Simulation summary

r2SCAN+rVV10 run on bare W(110), reaction Mo(CO)6 → Mo(CO)5* + CO* at a full inhibitor layer of (dimethylamino)dimethyl(octyl)silane (bound by SiMe2(nOct)(NMe2) → SiC11H26N* + CH3*; 1.3 per nm²), 1.48 nm² cell (remark: not checked against measurements; the inhibitors move aside, over an unknown barrier) finished: reaction energy (from the separated reactants to the adsorbed products) = -3.61 eV
HSE06-D3(BJ)//r2SCAN+rVV10 with a ωB97M-V cluster correction run on Si(100)-(2×1), with one OH and one H on each dimer, and every OH on the same side of the row, reaction O-H* + MoCl5 → O-MoCl4* + HCl, 1.18 nm² cell (remark: not checked against measurements; other bonds change too) finished: reaction energy (from the separated reactants to the adsorbed products) = -1.30 eV, reaction energy (from the separated reactants to the separated products) = -1.00 eV, desorption energy of the gaseous product = 0.31 eV
optB88-vdW//r2SCAN+rVV10 run on amorphous MoO3 with 4.1 OH per nm² (a model of molybdenum's native oxide), reaction Mo(C6H6)2 → C12H11Mo* + H* (by C-H scission, and then H2O leaves to the gas, taking the surface's OH with it), 1.46 nm² cell (remark: not checked against measurements; a structure isn't fully relaxed; one patch of a glass that a learned potential made; other bonds change too; the path was followed in a higher electronic state) finished: reaction energy (from the separated reactants to the adsorbed products, with the surface annealed) = -1.87 eV, desorption energy of the gaseous product = 0.89 eV
rev-vdW-DF2//r2SCAN+rVV10 run on clean TiN(100) surface, reaction MoCl5 → MoCl4* + Cl* at a full inhibitor layer of phenylphosphonic acid (bound by PhPO3H2 → PC6H6O3* + ½ H2; 4.5 per nm²), simulation cell cross-section 1.78 nm² (remark: not checked against measurements; a product has no bond to the surface, and might desorb) finished: reaction energy (from the separated reactants to the adsorbed products) = -1.26 eV
r2SCAN+rVV10 run on clean ruthenium (0001) surface, reaction TiBr4 → TiBr3* + Br* at a full inhibitor layer of (dimethylamino)trimethylsilane (bound by SiMe3(NMe2) → SiC5H14N* + ½ H2; 1.9 per nm²), less one molecule per cell,, simulation cell cross-section 1.57 nm² (remark: not checked against measurements; other bonds change too; the inhibitors move aside, over an unknown barrier) finished: reaction energy (from the separated reactants to the adsorbed products) = -4.15 eV
rev-vdW-DF2//r2SCAN+rVV10 run on wurtzite-type CoO(0001) surface with a bridging OH coverage of 5.7 nm⁻² (model of the native oxide of Co), reaction [C4H9O3P]* + MoCl5 → Cl* + [C4H9O3P]MoCl4* at a full inhibitor layer of butylphosphonic acid (bound by BuPO3H2 → PC4H10O3* + H*; 2.8 per nm²), less one molecule per cell,, simulation cell cross-section 1.40 nm² (remark: not checked against measurements; an electron may have moved between the precursor and the surface; in the adsorbed product the ligand only bridges to the surface; the reference layer relaxed to a lower form; this method nearly closes the oxide's gap) finished: reaction energy (from the separated reactants to the adsorbed products) = -1.75 eV
r2SCAN+rVV10 run on (2×1)-O/Mo(110) with 1/2 ML of O at 3-fold sites, reaction [C4H9S]* + Ru(EtCp)2 → EtCp* + [C4H9S]Ru(EtCp) (Ru(EtCp)2 = bis(ethylcyclopentadienyl)ruthenium) at a full inhibitor layer of butanethiol (bound by BuSH → C4H9S* + ½ H2; 5.0 per nm²), less one molecule per cell,, simulation cell cross-section 1.82 nm² (remark: not checked against measurements; the reference layer relaxed to a lower form) finished: reaction energy (from the separated reactants to the separated products) = 3.41 eV
optB88-vdW//r2SCAN+rVV10 run on bare CoSi2(111) with the surface stacking sequence Si/Co/Si, reaction MoF6 → MoF5* + F*, simulation cell cross-section 1.10 nm² (remark: not checked against measurements; a structure isn't fully relaxed; other bonds change too) finished: reaction energy (from the separated reactants to the adsorbed products) = -2.44 eV
r2SCAN+rVV10 run on amorphous HfO2 with 6.7 OH per nm², reaction O-H* + ZrCp(NMe2)3 → O-Zr(C5H5)(NMe2)2* + HNMe2 (ZrCp(NMe2)3 = (cyclopentadienyl)tris(dimethylamido)zirconium) at a full inhibitor layer of butanethiol (bound by BuSH + OH* → C4H9S* + H2O; 3.3 per nm²), less one molecule per cell,, 1.19 nm² cell (remark: not checked against measurements; one patch of a glass that a learned potential made) finished: reaction energy (from the separated reactants to the adsorbed products) = -1.43 eV
r2SCAN+rVV10 run on disordered RuO2 adlayer on Ru(0001) with surface OH coverage of 3.8 per nm² (model of native RuOx on Ru), reaction C3H9OSi* + H2 → C3H10OSi + H* at a full inhibitor layer of (dimethylamino)trimethylsilane (bound by SiMe3(NMe2) + H* → SiC3H9* + C2H7N; 2.5 per nm²), simulation cell cross-section 1.57 nm² (remark: this method missed its lab check on layers' densities and losses; one patch of a glass that a learned potential made) finished: reaction energy (from the separated reactants to the adsorbed products) = -0.66 eV, reaction energy (from the separated reactants to the separated products) = 0.86 eV, desorption energy of the gaseous product = 1.52 eV
r2SCAN+rVV10 run on bare Cu(111), reaction HfCl4 → HfCl3* + Cl* at a full inhibitor layer of 1,3-diisopropylimidazol-2-ylidene (bound by IiPr → IiPr*; 1.3 per nm²), 1.48 nm² cell (remark: not checked against measurements) finished: reaction energy (from the separated reactants to the adsorbed products) = -1.13 eV
HSE06-D3(BJ)//r2SCAN+rVV10 run on hydroxylated rutile SnO2(110), with 4.7 terminal OH and 4.7 bridging OH per nm², reaction O-H* + RuO4 → O-RuO3(OH)*, 1.29 nm² cell (remark: not checked against measurements; includes a surface proton's move; sensitive to the slab's thickness; the product is barely a minimum) finished: reaction energy (from the separated reactants to the adsorbed products) = 0.70 eV
optB88-vdW//r2SCAN+rVV10 run on Cu2O(100) with 5.6 bridging OH per nm² (a model of copper's native oxide), reaction HfCl4 → HfCl3* + Cl* at a full inhibitor layer of 3-hexyne (bound by hexyne + H* → C6H11*; 2.8 per nm²), 1.43 nm² cell (remark: not checked against measurements; in the adsorbed product the ligand only bridges to the surface) finished: reaction energy (from the separated reactants to the adsorbed products) = -1.31 eV
optB88-vdW//r2SCAN+rVV10 run on amorphous Ta2O5 with 4.7 OH per 100 Å² of surface, reaction Ru(cymene)(chd) → Ru(cymene)* + chd (Ru(cymene)(chd) = (1,3-cyclohexadiene)(p-cymene)ruthenium), simulation cell cross-section 1.27 nm² (remark: not checked against measurements; one patch of a glass that a learned potential made; the slab has a lower form) finished: reaction energy (from the separated reactants to the adsorbed products) = 0.57 eV, reaction energy (from the separated reactants to the separated products) = 1.49 eV, desorption energy of the gaseous product = 0.92 eV
optB88-vdW//r2SCAN+rVV10 run on W native oxide, modeled as a-WO3 with 4.1 OH/nm², reaction O-H* + MoCl5 → O-MoCl4* + HCl at a full inhibitor layer of acetic acid (bound by AcOH + OH* → C2H3O2* + H2O; 3.4 per nm²), less one molecule per cell,, simulation cell cross-section 1.46 nm² (remark: not checked against measurements; a product has no bond to the surface, and might desorb; may be too low, as electrons probably enter the slab's coarsely sampled conduction band; one patch of a glass that a learned potential made) finished: reaction energy (from the separated reactants to the separated products) = 0.17 eV
optB88-vdW//r2SCAN+rVV10 run on AlN(0001), with NH2 on three in four of the top Al atoms and NH3 on the rest, carrying the product of Ru(PhEt)(Et-chd) → Ru(PhEt)* + Et-chd, reaction Ru(PhEt)* + H2 → RuH(PhEt·H)*, simulation cell cross-section 1.00 nm² (remark: not checked against measurements; a structure isn't fully relaxed; the path runs on past a lower product; the polar slab has an unscreened field; the precursor's own reaction is doubtful) finished: reaction energy (from the separated reactants to the adsorbed products) = -0.30 eV
optB88-vdW//r2SCAN+rVV10 run on bare tetragonal W2N(001), of the β-Mo2N type, reaction MoCl5 → MoCl3* + Cl* + Cl* (in which further bonds part too), 1.46 nm² cell (remark: not checked against measurements; its electronic state is in doubt; other bonds change too; the slab has a lower form) finished: reaction energy (from the separated reactants to the adsorbed products, with the surface annealed) = -7.43 eV
r2SCAN+rVV10 run on β-Si3N4(0001) with 6.0 Si-H/nm² and 6.0 NH/nm², reaction N-H* + Ru(EtCp)2 → N-Ru(EtCp)* + EtCpH (Ru(EtCp)2 = bis(ethylcyclopentadienyl)ruthenium), simulation cell cross-section 1.50 nm² (remark: not checked against measurements; other bonds change too) finished: reaction energy (from the separated reactants to the separated products) = 1.54 eV
r2SCAN+rVV10 run on Al2O3 (amorphous, 7.2 surface F per nm²), reaction RuCp2 → Ru(C5H5)* + C5H5* (RuCp2 = bis(cyclopentadienyl)ruthenium), simulation cell cross-section 1.11 nm² (remark: not checked against measurements; a structure isn't fully relaxed; one patch of a glass that a learned potential made; the slab has a lower form) finished: reaction energy (from the separated reactants to the adsorbed products) = 1.77 eV
r2SCAN+rVV10 run on bare WC(0001), ending in W, reaction Mo(CO)6 → Mo(CO)5* + CO*, 0.88 nm² cell (remark: not checked against measurements) finished: reaction energy (from the separated reactants to the adsorbed products, with the surface annealed) = -5.90 eV
r2SCAN+rVV10 run on amorphous SiO2 with 4.1 OH per 100 Å² of surface, reaction O-H* + MoCl5 → O-MoCl4* + HCl at a full inhibitor layer of benzoic acid (bound by PhCOOH + OH* → C7H5O2* + H2O; 3.4 per nm²), simulation cell cross-section 1.45 nm² (remark: not checked against measurements; one patch of a glass that a learned potential made; the slab has a lower form) finished: reaction energy (from the separated reactants to the adsorbed products) = 0.49 eV, reaction energy (from the separated reactants to the separated products) = 0.89 eV
r2SCAN+rVV10 run on 4H-SiC(0001), with one H on each top Si atom, reaction Mo(PhEt)2 → Mo(PhEt)* + PhEt (Mo(PhEt)2 = bis(ethylbenzene)molybdenum), 0.98 nm² cell (remark: not checked against measurements; a structure isn't fully relaxed; on the hexagonally stacked one of this polytype's two terraces; the gaseous product is hardly bound there) finished: reaction energy (from the separated reactants to the adsorbed products) = 1.10 eV
r2SCAN+rVV10 run on distorted bare cubic TaN(100) surface, reaction [C2H5O]* + HfCl4 → Cl* + [C2H5O]HfCl3 at a full inhibitor layer of ethanol (bound by EtOH → C2H5O* + ½ H2; 7.8 per nm²), less one molecule per cell,, simulation cell cross-section 1.54 nm² (remark: not checked against measurements; in the adsorbed product the ligand only bridges to the surface; its electronic state is in doubt; the ideal slab's distortion is peculiar to this cell) finished: reaction energy (from the separated reactants to the adsorbed products) = 1.27 eV
optB88-vdW//r2SCAN+rVV10 run on bare NiSi(010) slab cut from the Pnma cell with b as its shortest edge, reaction MoO2Cl2 → MoOCl2* + O* at a full inhibitor layer of butanethiol (bound by BuSH → C4H9S* + H*; 4.4 per nm²), less one molecule per cell,, simulation cell cross-section 1.13 nm² (remark: not checked against measurements; the reference layer relaxed to a lower form; the slab has a lower form) finished: reaction energy (from the separated reactants to the adsorbed products) = -2.07 eV